{"formula": "aqueous conversion of [Ru(C10H12N2O8)(OH)]²⁻ (octahedral, doublet, ligand bound by 2 amine N and 3 carboxyl O) to [Ru(C10H12N2O8)(OH)(H2O)]²⁻ (octahedral, doublet, ligand bound by 2 amine N and 2 carboxyl O)", "case": "balanced by liquid water; ligand, in any protonation state: ethylenediaminetetraacetate", "xc": "ωB97M-V/SMD//B3LYP-D4 with 12 explicit outer waters and a learned potential's vibrations", "remark": "not checked against measurements; unsure by about 10 kJ/mol", "standard ΔG at 25 °C [kJ/mol]": 4.0}
{"formula": "aqueous conversion of [TeO2F2]²⁻ (seesaw, singlet) to [TeOF2(OH)2]²⁻ (square pyramidal, singlet)", "case": "balanced by liquid water", "xc": "PBE0-D3(BJ)/SMD//B3LYP-D4 with no outer waters", "remark": "not checked against measurements", "standard ΔG at 25 °C [kJ/mol]": 24.1}
{"formula": "aqueous conversion of [Bi(CH3N5)2(OH)2(H2O)]⁺ (roughly square pyramidal, singlet, ligand bound by 2 ring N, protonated at ring N ×2) to [Bi(CH3N5)2(OH)2]⁺ (seesaw, singlet, ligand bound by 2 ring N, protonated at ring N ×2)", "case": "balanced by liquid water; ligand, in any protonation state: 5-aminotetrazolate", "xc": "ωB97M-V/SMD//B3LYP-D4 with no outer waters", "remark": "not checked against measurements", "standard ΔG at 25 °C [kJ/mol]": -7.9}
{"formula": "aqueous conversion of [Hf(C6H4O2)(OH)(H2O)4]⁺ (pentagonal bipyramidal, singlet, ligand bound by 2 phenolic O) to [Hf(C6H4O2)(OH)(H2O)5]⁺ (dodecahedral, singlet, ligand bound by 2 phenolic O)", "case": "balanced by liquid water; ligand, in any protonation state: catecholate", "xc": "r2SCAN-D4/SMD//B3LYP-D4 with no outer waters", "remark": "not checked against measurements", "standard ΔG at 25 °C [kJ/mol]": 24.3}